Calculated properties

Calculations on In$_{2}$Mg$_{2}$S$_{3}$Te$_{2}$ (space group P-3m1) with r2SCAN yield a hole mass (harmonic mean over directions) of 0.300 m_e.

With r2SCAN, we obtain for In5Ga2As2Sb5 (space group R3m) (at 1 GPa) a density of states within about 0.4 eV of the Fermi level of 0.049 states/eV per atom.

Calculations on Ni$_{4}$Co$_{3}$Fe$_{2}$ (space group C2/m) with r2SCAN yield a formation energy of -0.1 eV/atom.

Calculations on AlCa$_{2}$BaO$_{4}$F (space group I4/mcm) with SevenNet-0 (machine-learned potential) yield a shear modulus (Hill average) of 56.63 GPa, a Young's modulus (Hill average) of 141.7 GPa, an elastic constant C11 of 165.9 GPa, an elastic constant C12 of 56.01 GPa, an elastic constant C13 of 51.21 GPa and an elastic constant C33 of 209.3 GPa.

With PBEsol, we obtain for CuCoRuTi$_{3}$ (space group I4/mmm) (+1.5% biaxial strain in the (001) plane, other dimensions held) a magnetic moment of 0.1 μB/atom.

With LDA, we obtain for Hg3STe2 (space group P3m1) (on the lattice of Cd3STe2) a calculated band gap of 0.0 eV.

With r2SCAN, we obtain for SrRhAg2F8 (space group I-4m2) (at 8 GPa) a magnetic moment of 0.1 μB/atom.

With r2SCAN+D3(BJ), we obtain for BiSe$_{2}$ (space group P-1) (at 3 GPa) a hole mass (harmonic mean over directions) of 0.252 m_e.

Calculations on Ni$_{3}$CoLa$_{4}$O$_{10}$ (space group P-1) with HSE06 yield a formation energy of -2.5 eV/atom.

Calculations on Bi$_{2}$Zr$_{3}$LuLa$_{4}$Sb$_{2}$ (space group C2) with HSE06 yield a density of states within about 0.4 eV of the Fermi level of 1.022 states/eV per atom.

Calculations on Zn$_{3}$HgS$_{3}$Te (space group R3m) with LDA (remark: doubtful: it includes the strain energy of another functional's geometry) yield a formation energy of -0.5 eV/atom.

With rVV10, we obtain for Nb$_{5}$S$_{2}$ (space group I4/mmm) a volume of 18 Å³/atom.

Calculations on C$_{6}$H$_{8}$As$_{2}$ (space group P2$_{1}$/c) (at 8 GPa) with r2SCAN+D3(BJ) yield a hole mass (harmonic mean over directions) of 0.320 m_e.

With PET-OMAD-S (machine-learned potential), we obtain for Sn$_{2}$TiWSe$_{8}$ (space group C2/m) a shear modulus (Hill average) of 19.34 GPa, a Young's modulus (Hill average) of 48.14 GPa, a Poisson's ratio (Hill average) of 0.245, a longitudinal speed of sound in a polycrystal of 3.032 km/s, a transverse speed of sound in a polycrystal of 1.763 km/s and an elastic Debye temperature of 200.5 K.

Calculations on Au$_{3}$PSe$_{4}$ (space group Pmn2$_{1}$) with HLE17 (remark: doubtful: the gap is so narrow that the bands may be inverted) yield an electron effective mass of 0.24 m_e.

Calculations on Li2ScAlO4 (space group R-3m) with rigid-ion Morse (force field) (remark: without LO-TO splitting) yield a highest zone-center phonon of 1100 cm-1.